compound, space group, system, functional, remark, result
4H-silicon carbide, -, "phosphorus atom occupying a silicon lattice site neighboring interstitial hydrogen (P_Si–H_i), on the hexagonal site of Si, net spin 0 μB at charge +2 and 1 μB at charge +1, in a metastable form at charge +2", HSE06, one charge is never the lowest (negative U); the pair isn't bound at some charges; such energies were too low in their lab check, Franck-Condon photoionization energy for electron release from charge +1 2.90 eV; classical (Franck-Condon) emission energy for radiative hole capture at charge +1 0.24 eV
bixbyite indium oxide, Ia-3, "iron atom occupying an indium lattice site (Fe_In), on the In site with 6 O neighbours at a mean 2.19 Å, net spin 4 μB at charge +1 and 5 μB at charge 0", HSE06, the host also self-traps holes; such energies were too low in their lab check, vertical photoionization energy for hole emission from charge state +1 1.82 eV
monoclinic hafnium oxide, P2_1/c, "osmium atom occupying a hafnium lattice site (Os_Hf), net spin 0 μB at charge -2 and 1 μB at charge -3", HISS, a lower electronic state was found; one charge is never the lowest (negative U); such values missed their lab check, Franck-Condon photoionization energy for electron release from charge -3 3.02 eV
wurtzite gallium nitride, P6_3mc, "chromium atom occupying a gallium lattice site (Cr_Ga), net spin 3 μB at charge 0 and 4 μB at charge -1", HSE06, such energies were too low in their lab check, Franck-Condon photoionization energy for electron release from charge -1 0.92 eV; classical (Franck-Condon) emission energy for radiative hole capture at charge -1 2.29 eV
beta-silicon nitride, -, "interstitial hydrogen (H_i), net spin 0 μB at charge +1 and 1 μB at charge 0, in a metastable form at charge 0", DD-r²SCAN, one charge is never the lowest (negative U); such values missed their lab check, Franck-Condon photoionization energy for electron release from charge 0 3.08 eV; classical (Franck-Condon) emission energy for radiative hole capture at charge 0 3.87 eV
diamond cubic silicon, -, "tin at a substitutional site neighboring a silicon interstitial (Sn_Si–Si_i), net spin 0 μB at charge +2 and 1 μB at charge +1", r²SCAN, one charge is never the lowest (negative U); such energies were too low in their lab check, Franck-Condon photoionization energy for electron release from charge +1 0.59 eV; classical (Franck-Condon) emission energy for radiative hole capture at charge +1 0.18 eV
beta-gallium oxide, -, "interstitial carbon (C_i), net spin 0 μB at charge +2 and 1 μB at charge +1", HSE06, one charge is never the lowest (negative U); such energies were too low in their lab check, Franck-Condon photoionization energy for electron release from charge +1 1.93 eV
α-quartz silica, -, "oxygen vacancy neighboring the silicon vacancy (V_O–V_Si), net spin 0 μB at charge 0 and 1 μB at charge -1, in a metastable form at charge -1", HSE06, a lower electronic state was found; such energies were too low in their lab check, Franck-Condon photoionization energy for electron release from charge -1 7.14 eV; classical (Franck-Condon) emission energy for radiative hole capture at charge -1 0.68 eV